## FeCoB2 [Amm2, No. 38], +3% (100) biaxial strain
PET-OMat-S (machine-learned potential) results
E(ε) − E(0): 15.84 meV per atom
mean biaxial stress (tension positive): 10.32 GPa

## LiO2 [Fm-3m]
MACE-MPA-0 (machine-learned potential) results
formation energy: -0.2 eV per atom